monoclinic ordered Ba0.5Ca0.5Sb2 in Pm, #6, -1% biaxial strain in the (100) plane | PET-OMAD-S (machine-learned potential) | average volume per atom: 30.4 A^3/atom
monoclinic In6AlSb7 in Cm, #8 | PET-OMat-S (machine-learned potential) | Hill shear modulus: 18.86 GPa | isotropic Young's modulus in the Voigt–Reuss–Hill (VRH) scheme: 49.09 GPa
hexagonal Lu2O3 (lutetium(III) oxide) in P6/mmm, #191 | GW (G₀W₀@PBE) (remark: doubtful) | calculated direct gap E_g,dir: 2.389 eV; vs observed: Lu2O3 (Ia-3): band gap = 5.5 eV
tetragonal SrPbHf2O6 in P4/mmm, #123, on the lattice of SrPbTi2O6 | DFT-r2SCAN | mean distance to the closest neighbouring atom: 2.118 angstrom | average distance from the Hf site to its 6 nearest neighbors: 1.961 angstrom